DFT results

tungsten diselenide, atomically thin sheet by r²SCAN -> ionization energy 5.34 eV
WZr₇N₈ [P3̄m1] by PET-OMat-S (machine-learned potential) -> volume 12.3 Å³/atom